Calculated properties

crystal, symmetry, functional, permittivity at 633 nm (ε1), permittivity at 633 nm (ε2)
trigonal ordered Rb0.5K0.5Hg0.5Zn0.5As, "P3m1, no. 156", r2SCAN+rVV10, 8.9, 3.6